With DFT (PBEsol), we obtain for ordered Ga0.5Al0.5 (R-3m, No. 166) (-2% biaxial strain in the (0001) plane) (remark: doubtful) an avg. Fermi velocity v_F of 14.25 10⁵ m/s.

Calculations on RhPdCoFe (Pmmm, No. 47) with DFT (PBEsol) yield an avg. Fermi velocity v_F of 3.226 10⁵ m/s, a spin polarisation in the vicinity of the Fermi level of -29.56 % and a largest single-site spin moment (m_max) of 2.980 μ_B.